tetragonal NaAlSe2 in I-42d, #122 by LDA -> calculated band gap Eg 2.40 eV
MgCd4Te5 in R3m, +1.5% uniaxial strain along [1-100] by HSEsol+SOC -> calculated band gap Eg 1.27 eV
triclinic SrB2SiS6 in P1, #1, using the BaB2SiS6 cell parameters by GW (G0W0 from HSE06) -> calculated band gap Eg 4.56 eV
orthorhombic ordered Ga0.2Al0.8As0.8Sb0.2 in Imm2, #44 by DD-r2SCANH -> calculated band gap Eg 1.94 eV
orthorhombic LuSc2InN4 in Pmmm, #47 by r2SCAN -> calculated band gap Eg 0.92 eV
wurtzite indium antimonide, (0001)-plane biaxial strain: -1.5% by rSCAN (remark: doubtful: the gap is so narrow that the bands may be crossed or inverted) -> calculated band gap Eg 0.08 eV; vs experimental value: unstrained InSb (ZnS type, F-43m): band gap = 0.17 eV (298 K)
trigonal GaSiIO6 in P312, #149 by GW (G0W0 from r2SCAN) -> calculated band gap Eg 2.59 eV
tetragonal HfZr4Cu in P4/mmm, #123 by PBEsol -> calculated band gap Eg 0.00 eV
Al6PAs3Sb2 in P3m1 by HSE06 -> calculated band gap Eg 1.16 eV
NaS in P-1 by evGW@r2SCAN -> calculated band gap Eg 4.83 eV
tetragonal CaMgGa3 in I-4m2, #119 by WC -> calculated band gap Eg 0.00 eV
Ba2CuNiO4 in C2/m, -2% biaxial strain in the (001) plane by GW (G0W0 from r2SCAN) -> calculated band gap Eg 2.06 eV